[r2SCAN on r2SCAN+rVV10 geometries] bare Cu(111), surface Cu atom (bonded to 9 Cu, and to O of the adsorbate; 0.1 Å above the adsorbate-free surface's top heavy atom) beside intact adsorbed MeCHO, coverage 1.14 per nm²: ground-state partial charge on Cu from Bader analysis = 0.16 e, Bader charge on Cu in the core-hole state, including the charge of the hole = 0.66 e